Computed values

Task: estimate the r2SCAN meta-GGA result for LaNiAg in Cmcm, #63.
Answer: reflectance (450 nm) 50 %, reflectance (550 nm) 53 %, reflectance (633 nm) 52 % and reflectance (650 nm) 53 %

Task: estimate the r2SCAN meta-GGA result for Ca2Zn3AlGe4 in P-4m2, #115.
Answer: reflectance (450 nm) 56 %, reflectance (550 nm) 52 %, reflectance (633 nm) 50 % and reflectance (650 nm) 49 %

Task: estimate the r2SCAN meta-GGA result for MgRu4Sn3 in I4/mmm, #139.
Answer: reflectance (450 nm) 42 %, reflectance (550 nm) 50 %, reflectance (633 nm) 44 % and reflectance (650 nm) 43 %

Q: What does r2SCAN meta-GGA give for BaMg4Au4 in P42/nmc, #137?
A: The reflectance (450 nm) is 65 %, the reflectance (550 nm) is 70 %, the reflectance (633 nm) is 73 % and the reflectance (650 nm) is 73 %.

Task: estimate the r2SCAN meta-GGA result for La2RuIn3 in P63/mmc, #194.
Answer: reflectance (450 nm) 55 %, reflectance (550 nm) 57 %, reflectance (633 nm) 54 % and reflectance (650 nm) 53 %

Task: estimate the r2SCAN+U+rVV10 result for MnIrBr6 in P-31m, #162.
Answer: reflectance (450 nm) 19 %, reflectance (550 nm) 16 %, reflectance (633 nm) 12 % and reflectance (650 nm) 12 %

Q: What does r2SCAN meta-GGA give for Sr2Pd5Ag5 in Pmmm, #47?
A: The reflectance (450 nm) is 55 %, the reflectance (550 nm) is 56 %, the reflectance (633 nm) is 57 % and the reflectance (650 nm) is 58 %.

Q: What does r2SCAN meta-GGA give for Mg2Ir3Sn in Cmmm?
A: The reflectance (450 nm) is 48 %, the reflectance (550 nm) is 51 %, the reflectance (633 nm) is 52 % and the reflectance (650 nm) is 52 %.

Q: What does r2SCAN meta-GGA give for Sc5CuAl4 in P4/mmm, #123?
A: The reflectance (450 nm) is 50 %, the reflectance (550 nm) is 54 %, the reflectance (633 nm) is 55 % and the reflectance (650 nm) is 56 %.

Task: estimate the r2SCAN meta-GGA result for Sr4Cu2Zn3 in C2/m, #12.
Answer: reflectance (450 nm) 56 %, reflectance (550 nm) 60 %, reflectance (633 nm) 66 % and reflectance (650 nm) 67 %

Q: What does r2SCAN meta-GGA give for TiTaSn4 in I4/mcm, #140?
A: The reflectance (450 nm) is 49 %, the reflectance (550 nm) is 48 %, the reflectance (633 nm) is 51 % and the reflectance (650 nm) is 51 %.

Q: What does r2SCAN meta-GGA give for AgAu3Sn in Cmcm, #63?
A: The reflectance (450 nm) is 66 %, the reflectance (550 nm) is 70 %, the reflectance (633 nm) is 72 % and the reflectance (650 nm) is 73 %.

Task: estimate the r2SCAN meta-GGA result for Y2Al2GeSi in Amm2, #38.
Answer: reflectance (450 nm) 53 %, reflectance (550 nm) 51 %, reflectance (633 nm) 53 % and reflectance (650 nm) 53 %

Task: estimate the r2SCAN meta-GGA result for ScPd7Sb2 in I4/mmm, #139.
Answer: reflectance (450 nm) 57 %, reflectance (550 nm) 61 %, reflectance (633 nm) 60 % and reflectance (650 nm) 60 %

Q: What does r2SCAN meta-GGA give for Ni2PtSn in Fm-3m, #225?
A: The reflectance (450 nm) is 38 %, the reflectance (550 nm) is 55 %, the reflectance (633 nm) is 59 % and the reflectance (650 nm) is 59 %.

Q: What does r2SCAN meta-GGA give for Tb3Ru2Ge3 in Cmcm, #63?
A: The reflectance (450 nm) is 43 %, the reflectance (550 nm) is 43 %, the reflectance (633 nm) is 44 % and the reflectance (650 nm) is 45 %.